First-principles data

| compound | space group | method | energy spacing of the two uppermost valence bands [eV] |
|---|---|---|---|
| Ge4Sb2Te7 | R-3m | r²SCAN+rVV10 | 0.16 |
| HfGe2O6 | C2/c | r²SCAN | 0.03 |
| CsAuSe2 | Cmcm | r²SCAN+rVV10 | 0.09 |
| RbK4CuAs2 | P63/mmc | r²SCAN+rVV10 | 0.00 |